[r2SCAN+rVV10] Ge(111) terminated with one H per outermost Ge atom, etch step (*Ge)GeI3 + I2(g) → *GeI + GeI4(g) (I2 breaking the last Ge-Ge back bond; once the site has reacted with 2 HI), 1.25 nm² surface cell: bond distance of the new Ge–I bond in the final state = 2.66 Å